{"formula": "Zn2Pd2Ba(102) surface", "sg": "#139", "xc": "DFT-r2SCAN", "work function [eV]": 2.83}
{"formula": "Bi2AgY(112) surface", "sg": "#129", "xc": "r2SCAN+rVV10", "work function [eV]": 4.31}
{"formula": "In3Te2Se2(001) surface", "sg": "#12", "xc": "r2SCAN+rVV10", "work function [eV]": 4.69}
{"formula": "Li2Cu3Ga", "sg": "R-3m", "case": "(01-12) surface", "xc": "DFT-PBEsol", "work function [eV]": 2.96}
{"formula": "Co4FeMn3(104) surface", "sg": "#123", "xc": "DFT-r2SCAN", "work function [eV]": 4.43}
{"formula": "NiSc6Te2(10-10) surface", "sg": "#189", "xc": "DFT-r2SCAN", "work function [eV]": 3.36}
{"formula": "Ga3Zr5C(10-12) surface", "sg": "#193", "xc": "DFT-r2SCAN", "work function [eV]": 4.02}
{"formula": "Y2Ru2Al", "sg": "Immm", "case": "(001) surface", "xc": "DFT-r2SCAN", "work function [eV]": 2.33}
{"formula": "In2Pt5Pd5(31-3) surface", "sg": "#12", "xc": "DFT-r2SCAN", "work function [eV]": 5.14}
{"formula": "IrSc3O(010) surface", "sg": "#63", "xc": "r2SCAN+rVV10", "work function [eV]": 3.52}
{"formula": "MnPd3Ge2", "sg": "Pnma", "case": "(111) surface", "xc": "DFT-r2SCAN", "work function [eV]": 4.43}
{"formula": "AlFe5Si4(105) surface", "sg": "#123", "case": "no spin", "xc": "DFT-PBEsol", "work function [eV]": 5.01}
{"formula": "Sr3InO", "sg": "Pm-3m", "case": "(110) surface", "xc": "DFT-r2SCAN", "work function [eV]": 2.33}
{"formula": "ZnNiSc(001) surface", "sg": "#63", "case": "no spin", "xc": "r2SCAN+rVV10", "work function [eV]": 3.99}
{"formula": "LaAlSi2", "sg": "P-3m1", "case": "(0001) surface", "xc": "DFT-r2SCAN", "work function [eV]": 4.31}
{"formula": "dizirconium silicide(112) surface", "sg": "#140", "xc": "DFT-r2SCAN", "work function [eV]": 3.29}
{"formula": "C54 titanium disilicide(311) surface", "sg": "#70", "xc": "DFT-PBEsol", "work function [eV]": 4.18, "measured": "TiSi2 (Fddd): work function 3.95 eV"}
{"formula": "Ba3Zn2Ga", "sg": "C2/c", "case": "(131) surface", "xc": "DFT-r2SCAN", "work function [eV]": 2.67}
{"formula": "Mo3B2(111) surface", "sg": "#127", "xc": "DFT-r2SCAN", "work function [eV]": 4.78}
{"formula": "MoNbC(110) surface", "sg": "#43", "xc": "DFT-r2SCAN", "work function [eV]": 3.60}
{"formula": "Pt4Ni3(107) surface", "sg": "#139", "xc": "DFT-r2SCAN", "work function [eV]": 5.09}
{"formula": "AlNi5Sc12(101) surface", "sg": "#71", "case": "no spin", "xc": "DFT-r2SCAN", "work function [eV]": 3.78}
{"formula": "VScB4(0001) surface", "sg": "#191", "xc": "DFT-r2SCAN", "work function [eV]": 3.45}
{"formula": "Nd3Te2(201) surface", "sg": "#62", "xc": "DFT-r2SCAN", "work function [eV]": 3.04}